Simulation summary

At the HISS + transition-state theory with r2SCAN prefactors level, an O vacancy in amorphous InGaZnO4 of low density (5.53 g/cm³) (168-atom sample no. 6) (remark: a learned potential made the glass; not checked against measurements) shows a log10 of the defect diffusion coefficient in cm²/s at 100 °C, with the Fermi level at the CBM and trapping at charge 0 of -31.5, a log10 of the defect diffusion coefficient in cm²/s at 200 °C, with the Fermi level at the CBM and trapping at charge 0 of -24.6, a log10 of the defect diffusion coefficient in cm²/s at 300 °C, with the Fermi level at the CBM and trapping at charge 0 of -20.1 and a log10 of the defect diffusion coefficient in cm²/s at 400 °C, with the Fermi level at the CBM and trapping at charge 0 of -16.9.